Calculated properties

SrAlSiN<sub>3</sub> [P2<sub>1</sub>], anion: N by r2SCAN meta-GGA → reaction energy for hydrolysis to NH<sub>3</sub> -1.82 eV per H₂O
ScZrN<sub>2</sub> [P4/mmm], anion: N by r2SCAN meta-GGA → reaction energy for hydrolysis to NH<sub>3</sub> -1.45 eV per H₂O
ZnIn<sub>2</sub>GeN<sub>4</sub> [I-42m], anion: N by r2SCAN meta-GGA → reaction energy for hydrolysis to NH<sub>3</sub> -0.94 eV per H₂O
Sr<sub>3</sub>GaN<sub>3</sub> [P6<sub>3</sub>/m], anion: N by r2SCAN+rVV10 → reaction energy for hydrolysis to NH<sub>3</sub> -3.89 eV per H₂O
Hf<sub>5</sub>ZrN<sub>6</sub> [C2/m], anion: N by r2SCAN meta-GGA → reaction energy for hydrolysis to NH<sub>3</sub> -1.79 eV per H₂O
MgGa<sub>2</sub>GeN<sub>4</sub> [I-42m], anion: N by r2SCAN meta-GGA → reaction energy for hydrolysis to NH<sub>3</sub> -1.38 eV per H₂O
Zn2TaN3 [Cmc21], anion: N by r2SCAN meta-GGA → reaction energy for hydrolysis to NH<sub>3</sub> -1.02 eV per H₂O
sinoite (disilicon dinitride oxide), anion: N by r2SCAN meta-GGA → reaction energy for hydrolysis to NH<sub>3</sub> -0.98 eV per H₂O
Hf<sub>2</sub>ZrN<sub>4</sub> [Cmcm], anion: N by r2SCAN meta-GGA → reaction energy for hydrolysis to NH<sub>3</sub> -1.57 eV per H₂O